Computed values

At the DFT-r2SCAN level, CaNi2Al10 (Cmcm) shows a states at the Fermi level of 0.40 per eV per atom. At the DFT-r2SCAN level, Ba2Ir3PdSb4 (No. 115) shows a states at the Fermi level of 0.55 per eV per atom. According to DFT-r2SCAN, Sc6In2B (No. 225) has a states at the Fermi level of 0.74 per eV per atom. At the DFT-r2SCAN level, Sc3Ta3Ru10B4 (No. 38) shows a states at the Fermi level of 0.61 per eV per atom.